First-principles data

| formula | symmetry | functional | formation energy per atom [eV per atom] |
|---|---|---|---|
| Ni₃Pt₂CoGeSi₅ | Pmm2 | PBEsol | -0.50 |